DFT results

crystal	space group	system	method	remark	result	experiment
epsilon-Ti2N	P42/mnm	(100) surface, 12.4 Å film	WC	-	density of states N(E) averaged over approximately E_F ± 0.2 eV 0.897 states/eV per atom	-
Ni2Cu3	C2/m	(001) surface, 10.6 Å film	PW91	-	density of states N(E) averaged over approximately E_F ± 0.2 eV 0.913 states/eV per atom; spin polarization near the Fermi level -39.53 %; maximum spin magnetic moment on a single atom 0.305 μB	-
(11-20) SiGe surface	No. 156	6.0 Å film, hydrogen-capped	PBE	-	electron affinity χ 3.29 eV	-
Ta2TiMoS8	Pmm2	neutral Ta vacancy (site 2 of 2), 24-atom cell, from the pure elements	rev-vdW-DF2	-	formation energy 5.43 eV	-
WMoS4	No. 8	two-dimensional (2D) nanosheet, 1 layer	r2SCAN+D3(BJ)	-	cleaving energy 0.45 J m-2	-
TiSnS4	No. 10	two-dimensional (2D) nanosheet, 1 layer	RPBE	doubtful: the gap is so narrow that the bands may be crossed or inverted	calculated band gap E_g 0.03 eV	-
BaCa2NBi	No. 123	-	PET-OMAD-S (machine-learned potential)	-	volume per atom 26.6 A^3/atom	-
(10-10) ScInN2 surface	No. 166	4.7 Å film	PBEsol	-	workfunction 3.65 eV	-
NbW	Cmmm	(010) surface, 11.2 Å film	PET-MAD-S 1.6 (machine-learned potential)	-	γ_surf 2.80 J m-2	-
AlIn4As3Sb2	Cm	-	PBE+D3(BJ)	doubtful: it includes the strain energy of another functional's geometry	formation energy per atom -0.14 eV/atom	-
Na2Zn	I4/mcm	(101) surface, 6.7 Å film	PBE	-	γ_surf 0.29 J m-2	-
(11-20) Al2AsSb surface	No. 156	4.2 Å film	HSEsol	-	calculated band gap E_g 2.35 eV	-
(001) LiAlO2 surface	No. 92	7.8 Å film	revTPSS	-	ionization energy 6.30 eV	-
ScGaO3	No. 161	-	PBEsol	-	formation energy per atom -2.74 eV/atom	-
InAl3	Pmmm	-	PBEsol	-	density of states N(E) averaged over approximately E_F ± 0.4 eV 0.422 states/eV per atom	-
Pt3TeSe5	No. 156	Cl_Se (site 4 of 5), 5% Cl	rev-vdW-DF2	-	density of states N(E) averaged over approximately E_F ± 0.4 eV 0.357 states/eV per atom	-
FeB2	Pnma	(100) surface, 7.2 Å film	PBEsol	-	workfunction 5.35 eV	-
(100) Si5C2Ge3 surface	No. 119	7.2 Å film	optB88-vdW	-	workfunction 4.80 eV	-
CsK3Se5S	No. 1	-	PBEsol	-	average S nearest-neighbor distance 2.251 angstrom	-
HfSn3S8	No. 164	two-dimensional (2D) nanosheet, 1 layer	r2SCAN+D3(BJ)	-	electron affinity χ 5.80 eV	-
(11-20) Zr2CSn MAX phase surface	No. 194	6.8 Å film	PBE	-	workfunction 3.29 eV	-
Pd4Ni2Si3	Amm2	-	PBEsol	without LO-TO splitting	maximum zone-center phonon frequency (no LO-TO splitting) 388 1/cm	-
TiC2O6	C222	-	PBE	-	calculated density 2.665 g/cm3; average nearest-neighbor distance 1.429 angstrom; unit-cell parameter a 4.290 angstrom; b-axis lattice constant 9.037 angstrom; c 5.398 angstrom; mean nearest-neighbour (NN) distance of titanium for a coordination number of 4 1.809 angstrom	-
In2Ga3AlAs5P	No. 1	-	PBE+D3	doubtful: it includes the strain energy of another functional's geometry	mixing enthalpy with respect to C2 In2Ga3AlAs6 and C2 In2Ga3AlP6 2.167 meV/atom	-
Sc2NbVAl4Sb4	C222	-	PET-OMat-S (machine-learned potential)	-	bulk elastic modulus 83 GPa	-
In4As3P	No. 215	-	r2SCAN	doubtful	G_H 30.16 GPa; VRH Young's modulus 77.58 GPa; isotropic Poisson ratio (VRH) 0.286; H_V (empirical estimate) 4.555 GPa; longitudinal wave velocity of the polycrystalline aggregate 4.340 km s⁻¹; shear sound speed (polycrystalline) 2.376 km s⁻¹	-
(010) BaAl2Si2 surface	No. 62	4.3 Å film	WC	-	electron affinity χ 2.83 eV	-
smithsonite (ZnCO3)	R-3c	neutral C vacancy, 40-atom cell	LDA	-	total spin moment per cell 3.99 μB; maximum spin magnetic moment on a single atom 0.932 μB	-
(10-10) 2H-Ag surface	-	9.9 Å film	SCC-DFTB (tight binding)	-	γ_surf 1.09 J m-2	Ag (Fm-3m): mean surface energy = 1.14 J/m²
V2TaNbO8	No. 6	-	LDA	-	magnetic moment per atom 0.28 μ_B/atom	-
NbW3	No. 123	-	PBEsol	-	bulk elastic modulus 288 GPa	-
beta-InSe	P63/mmc	sheet, 2 layers	PBE+D3(BJ)	-	cleaving energy 0.30 J m-2	-